Simulation summary

At the PBEsol on HSE06 geometries level, Ta on Hf's site next to a vacancy of O in HfZrO4 in Pc (polar orthorhombic phase, Hf and Zr in alternate (001) planes, charge -2, spin 1/2, on the O site with 1 Hf and 2 Zr at a mean 2.11 Å, about C1 symmetry, nucleus: Zr with 6 O at 2.03 to 2.31 Å, 3.06 Å from the atom with the most spin) (remark: hardly checked against measurements for such a metal; the isotropic part is numerically unsure by about 3 MHz; the isotropic part lacks core polarization) shows an isotropic ⁹¹Zr hyperfine coupling a of -23.8 MHz.
According to HSE06 hybrid DFT, H at an interstitial site neighboring an Y-for-Zr substitution (H_{i}–Y_{Zr}) in monoclinic ZrO2 in P2_1/c, No. 14 (charge -1, spin 1/2, about C1 symmetry, nucleus: Zr with 7 O at 2.03 to 2.29 Å, 3.32 Å from the atom with the most spin) (remark: hardly checked against measurements for such a metal; this charge is never the stable one; much of the isotropic part may be the PAW potential's error; the isotropic part is numerically unsure by about 3 MHz; the orbital term is left out, and may be large; the isotropic part lacks core polarization) has an isotropic ⁹¹Zr hyperfine coupling a of 8.86 MHz.